First-principles data

* Ta₄W, (100) film, around 7 Å thick, {210} surface in the parent cubic setting, substitutional V on the outermost Ta sites: HSE06 computed VBM–CBM gap 0.00 eV
* Sr₆Zn₅Al (Cmmm): r2SCAN+D3(BJ)-ATM ΔHf -0.15 eV per atom
* Au3Ga2Al, (001) film, about 10 Å thick ({001} on the underlying tetragonal axes), with Pt for the outermost Au: HSE06 DOS near EF (about ±0.2 eV) 0.280 states/eV per atom
* MgGa₂ (Fd3̄m), neutral gallium vacancy (V(Ga)), cell size N_atoms = 48: PBEsol DOS near EF (about ±0.4 eV) 0.433 states/eV per atom
* YScPt₂ (110) (Fm3̄m), 9.5 Å thin film: PET-OMat-S (machine-learned potential) specific surface energy 0.90 J/m²
* ScZr₉In₂ (P4/mmm), neutral zirconium-on-indium antisite defect (Zr(In)), 24 atoms per supercell, pure elements as reference: PBEsol formation enthalpy 1.66 eV
* Ta₂CoAl₃ (101̄0) (P6₃/mmc), 8.8 Å thin film: HSE06 (remark: doubtful) E_vac − EF 4.04 eV
* CuGaO₂ (Pna2₁), lead-on-gallium substitution (Pb(Ga)), substitution level 1/8: r2SCAN+rVV10 M_tot per cell 1 μ_B, maximum spin magnetic moment on a single atom 0.336 μ_B
* Pd3Tl2SeS (R3m): r2SCAN+SOC DOS near EF (about ±0.4 eV) 0.510 states/eV per atom
* Sr4PdZn3 (Pmm2), neutral Zn vacancy (site 1 of 3), 32-atom cell, from the pure elements: vdW-DF-C09 (remark: doubtful: it includes the strain energy of another functional's geometry) formation enthalpy 0.94 eV
* PdF₄ (100) (Fdd2), 13.8 Å thin film: r2SCAN-L (remark: doubtful: the gap is so narrow that the bands may be crossed or inverted) computed VBM–CBM gap 0.06 eV
* Mg₂Zr₂Ti (I4/mmm): LDA DOS near EF (about ±0.4 eV) 0.790 states/eV per atom
* Zr5Cu3 (P4/mmm): PBEsol DOS near EF (about ±0.4 eV) 0.839 states/eV per atom
* Ni₃Te₂Se₄ (110) (C2/m), 14.4 Å thin film: SOGGA E_vac − EF 5.12 eV
* Ta₃Nb₂Mo₂P₇ (P3m1), neutral molybdenum vacancy (V(Mo)) (site 1 of 2), cell size N_atoms = 42: r²SCAN DOS near EF (about ±0.4 eV) 0.327 states/eV per atom
* Ti₂RuFe₂IrZnGa (I2₁2₁2₁): MACE-MPA-0 (machine-learned potential) ΔHf -0.43 eV per atom